DFT results

Compound, Space group, Theory, Formation enthalpy [eV/atom]
NiAl2, Fm-3m, r2SCAN meta-GGA, -0.4
La3Ir2B2N3, I4/mmm, r2SCAN meta-GGA, -1.3
PbMg3Ga8Sn4N16, I-4m2, r2SCANh, -0.4
MnIr4, I4/m, r2SCAN meta-GGA, -0.2
CuInSnS4, P4122, r2SCAN+rVV10, -0.6
YFe(BO3)2, R-3, HSE06 hybrid DFT, -2.7
Ni8Ge, I4/mmm, r2SCAN meta-GGA, -0.1
FeCo3B4, Pm, DFT (PBEsol), -0.5